First-principles data

gas-phase dissociative ionization e⁻ + HfMeCl → HfMe⁺ + Cl + 2 e⁻; CCSD(T)//ωB97X-D3(BJ) (remark: not checked against measurements; spin-contaminated); thermochemical threshold at 0 K 11.60 eV
gaseous LaCl, name: lanthanum monochloride; ωB97M-V//ωB97X-D3(BJ) (remark: a ground state's spin is unsure; spin-contaminated); ground state multiplicity M 1
dissociation of adsorbed CH<sub>3</sub>CH into CH<sub>2</sub>CH* and H* on Al-terminated Al<sub>3</sub>Ta(110); RPBE//rev-vdW-DF2; forward activation barrier from the adsorbed reactant 1.29 eV
Ru (P6<sub>3</sub>/mmc), adsorbed Cl* on the (0001) facet, unreconstructed, with the A step (close-packed, with a square microfacet), on the vicinal (01-19) surface with terraces 10.5 Å wide on average, between A and B steps in turn, one Cl per 8.1 Å of step, with Cl in the terrace's middle, in an hcp hollow, bonded to 3 Ru of the terrace; PBEsol (remark: converged only to about 0.04 eV); work function minus that of the bare surface -0.08 eV
5-layer WSe<sub>2</sub> with AbA BcB AbA CaC AcA stacking, sites lettered from the bottom, anions in capitals; r²SCAN+rVV10 (remark: not checked against measurements); interlayer adhesion energy per interface 22.04 meV Å⁻²; potential step (top vacuum minus bottom vacuum) 49.5 mV; out-of-plane 2D polarization (positive upward) 0.438 pC/m
substitutional W impurity at a lattice site 3.6 Å beneath the (100) surface of Cu; RPBE on rescaled rev-vdW-DF2 geometries (remark: the same calculation in rev-vdW-DF2 missed its lab check on pure metals); substitution energy of W for Cu relative to bulk W and bulk Cu 2.13 eV; ΔE<sub>seg</sub> (this site minus the equivalent site at 5.4 Å depth) 0.10 eV
gas-phase EI fragmentation IrOI + e⁻ → [IrI]⁺ + O + 2e⁻; B2GP-PLYP-D3(BJ)//ωB97X-D3(BJ) (remark: not checked against measurements; a ground state's spin is unsure); thermochemical threshold at 0 K 13.59 eV
hexagonal La<sub>2</sub>O<sub>3</sub>, Si<sub>La</sub>, charge -1, atom: Si with 3 O at 1.72 to 1.82 Å, part of the defect; PBEsol ΔSCF on r²SCAN geometries (remark: such values missed their lab check; the frozen core may make Si's shifts 10 to 20% too large); Si 2p BE shift referenced to the silicon-on-lanthanum defect with charge +1 -1.43 eV